formula; case; theory; remark; result
Sn(100) on YTaO4(−111) (M′-fergusonite structure); -; r²SCAN+rVV10 with HSE06 band edges; -; Ec − EF at the interface 1.48 eV
film of CuAl(001) (C2/m) on SrZrO3(110) (Pm-3m); -; r²SCAN+rVV10 with HSE06 band edges; this method failed a lab check: a barrier's change between two metals on one substrate; "Ec − EF at the interface 0.68 eV; EF − Ev at the interface 4.17 eV"
TeO2/GaS van der Waals heterostructure; -; r²SCAN+rVV10 with HSE06 band edges; -; conduction-band offset (top layer minus the bottom layer) 0.588 eV
P42/mnm RuO2(110) on Fm-3m SnF3(100); -; r²SCAN+rVV10; this method failed a lab check: work of separation; work of interfacial separation 0.88 J m-2
Rh(111) on Ti-terminated Mn5Si3-type Ti5Si3(0001); -; r²SCAN+rVV10; -; vertical distance across the interface 1.05 angstrom
Bi(0001) on Ga2O3(100) (β-gallia type); -; r²SCAN+rVV10; this method failed a lab check: a work of adhesion's change between two substrates; "work of separation (WoS) 0.36 J m-2; work of adhesion Wad (at most 2γ_metal) 0.36 J m-2; equilibrium wetting angle θeq 81 degrees"
TiSb2(110) (I4/mcm) on top of NdNbO4(010) (C2/c); -; r²SCAN+rVV10; -; "minimum atom–atom distance between film and substrate 1.85 angstrom; dipole potential step across the interface 0.82 eV"
CuS2/4H-SiC(0001) contact; -; DFT (r2SCAN); -; areal energy density of the interface 1.01 J m-2
largely disordered Ti3Ba in contact with a-ZrO2; -; DFT (r2SCAN); "a learned potential made the glass; this method failed its lab check"; effective work function (EWF) 3.415 eV
Sb2Te2Se(0001) (R-3m) on top of GeSb2Te4(0001) (R-3m); -; r²SCAN+rVV10; -; "work of interfacial separation 0.34 J m-2; minimum atom–atom distance between film and substrate 3.91 angstrom; dipole potential step across the interface 0.04 eV"
Mg on AlGaN2(10-10); -; r²SCAN with HSE06 band edges; this method failed its lab check; "Ec − EF at the interface 2.37 eV; EF − Ev at the interface 1.81 eV"
CuBr(110) (F-43m) on top of AlGaAs2(100) (P-4m2) [zincblende (110)], coincidence cell 3; -; r²SCAN+rVV10; -; "work of separation (WoS) 0.70 J m-2; d_min across the interface 2.30 angstrom; potential energy step across the interfacial dipole layer -0.15 eV"
NbB2/BAs(001) contact; -; DFT (r2SCAN); -; areal energy density of the interface 1.99 J m-2
tin replacing silicon at the interface between type-B CoSi2(111) and Si(111); 1.95×10¹⁴ atoms/cm²; DFT (r2SCAN); "the contact is strongly strained; an idealized interface; this method failed its lab check"; relative energy (Si site in bulk-like CoSi2 vs. main interface site) 1.07 eV
Fm-3m Cu(111) on Imma Ca3GeO(121); -; r²SCAN+rVV10; this method failed a lab check: work of separation; work of interfacial separation 1.30 J m-2
film of MnPt(101) (P4/mmm) on NdRhO3(011) (Pnma); -; r²SCAN+rVV10 with HSE06 band edges; "this method failed a lab check: a barrier's change between two metals on one substrate; 4f levels left out"; "Ec − EF at the interface 0.87 eV; EF − Ev at the interface 1.39 eV"